First-principles data

compound  symmetry  method  result
Li3Mn2GeP  P4mm  PBE  max. atomic moment 3.18 Bohr magnetons; magnetization 0.00 T; magnitude of the spin polarization at the Fermi level 0.0 %; ferromagnetic stabilization energy relative to the lowest competing magnetic order -192 meV per magnetic atom
Li2Cr3OsO8  R-3m  r2SCAN  formation energy per atom -2.10 eV/atom
NbOBr3 (niobium oxytribromide)  P-421m  r2SCAN+rVV10  volume per atom 26.0 A^3/atom
CaAu4Cd2  I4/mmm  r2SCAN  volume per atom 20.3 A^3/atom
GdNb4C5  R-3m  r2SCAN  volume per atom 12.1 A^3/atom
KZrVF6  F-43m  r2SCAN+U  formation energy per atom -3.28 eV/atom
ScInF6  Imma  r2SCAN  formation energy per atom -3.51 eV/atom
Al3SbSe4  C2/m  r2SCAN+rVV10  formation energy per atom -0.81 eV/atom